Computed values

At the TM level, NiAu2 [Cmcm] shows a formation energy per atom of 0.10 eV/atom.

According to DFT-r2SCAN, NbSi<sub>7</sub>C<sub>8</sub> [P3m1, #156] has a lattice parameter along the a axis of 3.105 angstrom, a lattice parameter c of 20.70 angstrom, a D<sub>calc</sub> of 3.705 g/cm^3 and a mean distance to the closest neighbouring atom of 1.901 angstrom.

At the DFT-r2SCAN level, CrV<sub>2</sub>Si<sub>6</sub> [C222, #21] (+1% isotropic strain within the (100) plane) shows a lattice parameter along the a axis of 4.459 angstrom, a unit-cell edge length b of 7.869 angstrom, a lattice parameter c of 6.364 angstrom, a D<sub>calc</sub> of 4.796 g/cm^3, a mean distance to the closest neighbouring atom of 2.474 angstrom and a smallest first-neighbour distance of silicon of 2.466 angstrom.

At the PBE0 level, Zn<sub>3</sub>Al<sub>3</sub>Si<sub>2</sub>TaO<sub>14</sub> [P321, #150] shows a theoretical direct gap E<sub>g</sub>,dir of 6.080 eV.